Computed values

CH<sub>3</sub>CH<sub>2</sub>CH<sub>3</sub>/Rh(211) / optB88-vdW//rev-vdW-DF2 (remark: the same calculation in rev-vdW-DF2 missed its lab check on binding energies) / adsorption free energy in the harmonic approximation at 200 °C and 10 Pa: 0.56 eV / adsorption free energy in the harmonic approximation at 300 °C and 10 Pa: 0.79 eV / adsorption free energy in the harmonic approximation at 400 °C and 10 Pa: 1.02 eV